Computed values

Q: What does r2SCAN give for Pd5Pt6Sb (space group Immm)?
A: The unscreened free-electron (Drude) plasma energy is 4.10 eV, the minimum Drude plasma frequency over polarization directions is 3.84 eV, the localised surface plasmon Q factor (−ε1/ε2) for 633 nm light is 0.70, the solar absorptivity of the opaque material is 28 %, the luminous transmittance T_lum for a 10 nm thin film is 21 % and the hyperbolic spectral bandwidth Δ(ħω) is 0.00 eV.

Q: What does r2SCAN give for Y4RhAu3 (space group P4/mmm)?
A: The unscreened free-electron (Drude) plasma energy is 5.30 eV, the minimum Drude plasma frequency over polarization directions is 5.10 eV, the energy of the lowest plasmon mode is 11.35 eV, the localised surface plasmon Q factor (−ε1/ε2) for 633 nm light is 0.68, the solar absorptivity of the opaque material is 38 % and the luminous transmittance T_lum for a 10 nm thin film is 55 %.

Q: What does r2SCAN give for Ca2Pd3CuSn4 (space group P-4m2)?
A: The unscreened free-electron (Drude) plasma energy is 5.18 eV, the minimum Drude plasma frequency over polarization directions is 3.73 eV, the energy of the lowest plasmon mode is 12.34 eV, the localised surface plasmon Q factor (−ε1/ε2) for 633 nm light is 1.2, the solar absorptivity of the opaque material is 32 % and the luminous transmittance T_lum for a 10 nm thin film is 45 %.

Task: estimate the r2SCAN result for TaMnAl2 (space group P4mm).
Answer: unscreened free-electron (Drude) plasma energy 3.02 eV, minimum Drude plasma frequency over polarization directions 2.42 eV, energy of the lowest plasmon mode 19.59 eV, solar absorptivity of the opaque material 48 %, luminous transmittance T_lum for a 10 nm thin film 15 % and hyperbolic spectral bandwidth Δ(ħω) 0.00 eV

Task: estimate the r2SCAN result for Sc2Cu (space group Cmcm).
Answer: unscreened free-electron (Drude) plasma energy 3.38 eV, minimum Drude plasma frequency over polarization directions 2.65 eV, energy of the lowest plasmon mode 13.13 eV, localised surface plasmon Q factor (−ε1/ε2) for 633 nm light 0.16, solar absorptivity of the opaque material 43 % and luminous transmittance T_lum for a 10 nm thin film 34 %

Q: What does r2SCAN give for La3Pt2In3 (space group P-62m)?
A: The unscreened free-electron (Drude) plasma energy is 3.26 eV, the minimum Drude plasma frequency over polarization directions is 2.59 eV, the energy of the lowest plasmon mode is 12.16 eV, the localised surface plasmon Q factor (−ε1/ε2) for 633 nm light is 0.51, the solar absorptivity of the opaque material is 40 % and the luminous transmittance T_lum for a 10 nm thin film is 34 %.

Task: estimate the r2SCAN result for PtCuZnAl (space group F-43m).
Answer: unscreened free-electron (Drude) plasma energy 8.52 eV, energy of the lowest plasmon mode 2.45 eV, photon-energy span of the clear window above the plasmon 0.00 eV, localised surface plasmon Q factor (−ε1/ε2) for 633 nm light 4.4, solar absorptivity of the opaque material 23 % and luminous transmittance T_lum for a 10 nm thin film 66 %

Q: What does r2SCAN give for CoNiZnAl (space group P4mm)?
A: The unscreened free-electron (Drude) plasma energy is 4.41 eV, the minimum Drude plasma frequency over polarization directions is 3.56 eV, the energy of the lowest plasmon mode is 16.89 eV, the localised surface plasmon Q factor (−ε1/ε2) for 633 nm light is 0.36, the solar absorptivity of the opaque material is 42 % and the luminous transmittance T_lum for a 10 nm thin film is 31 %.